compound, symmetry, method, L* value, "CIELAB a* (+ red, − green)", yellowness (b*), "CIE 1976 a,b chroma"
CoPt2V, P4/mmm, r2SCAN, 85, 0.00, 1, 1